First-principles data

1. molecular H2 at an interstitial site in a-InGaZnO4 with a reduced density of 5.24 g/cm³: HSE06 (relaxed in HSE06) (remark: a learned potential made the glass; not checked against measurements) site-to-site standard deviation of the lowest barrier for splitting H2 into one metal-bonded hydrogen and a hydroxyl group in a single hop (sites beside voids, charge 0) 0.22 eV, σ(min. single-hop E_a) over void-adjacent sites (H2 migration, q = 0) 0.55 eV
2. interstitial H2 in a-InGaZnO with In:Ga:Zn = 5:1:6: DD-PBE0 (remark: a learned potential made the glass; not checked against measurements) site-to-site standard deviation of the lowest barrier for splitting H2 into one metal-bonded hydrogen and a hydroxyl group in a single hop (sites beside voids, charge 0) 0.24 eV, σ(min. single-hop E_a) over void-adjacent sites (H2 migration, q = 0) 0.34 eV
3. interstitial H2 in a-InGaZnO with In:Ga:Zn = 2:1:1: HISS (remark: a learned potential made the glass; not checked against measurements) site-to-site standard deviation of the lowest barrier for splitting H2 into one metal-bonded hydrogen and a hydroxyl group in a single hop (sites beside voids, charge 0) 0.19 eV, σ(min. single-hop E_a) over void-adjacent sites (H2 migration, q = 0) 0.35 eV
4. an interstitial H2 molecule in amorphous In-Ga oxide (In:Ga = 1:5): HSE06 (relaxed in HSE06) (remark: a learned potential made the glass; not checked against measurements) σ(min. single-hop E_a) over void-adjacent sites (H2 migration, q = 0) 0.36 eV, site-to-site standard deviation of the lowest barrier for splitting H2 into one metal-bonded hydrogen and a hydroxyl group in a single hop (sites beside voids, charge 0) 0.22 eV
5. an interstitial H2 molecule in amorphous Ga-Zn oxide (Ga:Zn = 1:5): HISS (remark: a learned potential made the glass; not checked against measurements) site-to-site standard deviation of the lowest barrier for splitting H2 into one metal-bonded hydrogen and a hydroxyl group in a single hop (sites beside voids, charge 0) 0.25 eV, σ(min. single-hop E_a) over void-adjacent sites (H2 migration, q = 0) 0.32 eV